Calculated properties

formula  symmetry  system  functional  remark  result
kotulskite (PdTe)  P63/mmc  neutral Pd vacancy, 32-atom cell, Te-rich  PBEsol  -  ΔEf -0.2 eV
Ag3PTe4  Pmn21, #31  -  PBEsol  without LO-TO splitting  ω_max(Γ) 323 cm^-1
ordered WSe0.5Te1.5  Pm, #6  two-dimensional crystal, 1 layer  r2SCAN+D3(BJ)  -  nearest-neighbor distance averaged over all atoms 2.652 Å; vertical distance between the top and bottom atoms 3.938 Å; lattice constant a 3.427 Å; cell parameter along the b axis 6.250 Å
InNOZn  Pca21, #29  -  DD-RSH-CAM  -  calculated largest energy gap near the Fermi level 1.632 eV; calculated energy of the lowest unoccupied state relative to the highest occupied state 1.632 eV
O2Pb (0 1 0)  Pnnm, #58  12.5 Å film  HSEsol+SOC  -  electron affinity χ 7.7 eV
AgBa  -  (010)-oriented film, about 10 Å thick  PBEsol  -  lattice constant a 6.528 Å; cell parameter along the b axis 8.571 Å; nearest-neighbor distance averaged over all atoms 3.081 Å; vertical distance between the top and bottom atoms 7.424 Å
BaO3PtSr (1 0 0)  C2/m, #12  6.5 Å film  r2SCAN  -  VBM depth below vacuum 2.3 eV
As2CsF8K  C2, #5  -  r2SCAN  doubtful  hole effective mass (harmonic mean over directions) 6.753 m_0
Mg2CdZnO4  P3m1  -  SOGGA  -  hole effective mass (harmonic mean over directions) 0.868 m_0
BiCaO4Sb  C2/m, #12  -  evGW0@r2SCAN  -  calculated electronic band gap 3.3 eV
Ti4N  Pm-3m  neutral Ti vacancy (12-fold site), 35-atom cell  r2SCAN+D3(BJ)-ATM  -  density of states within about 0.4 eV of the Fermi energy 0.904 states/eV per atom
Al4CoCu2  C2/m, #12  -  HISS  -  calculated electronic band gap 0.0 eV
GePdTi  P-6m2, #187  -  PBEsol  without LO-TO splitting  ω_max(Γ) 257 cm^-1
Ge2MoSi4W2 (1 1 0)  I4mm, #107  9.1 Å film  HSE06  -  E_vac − EF 4.2 eV
Mo2VSe5Te  Cm  -  rVV10  -  volume per atom 22 Å³ per atom
Cu2HfSe3  C2/m, #12  -  HSE06  -  closest atom–atom distance 2.410 Å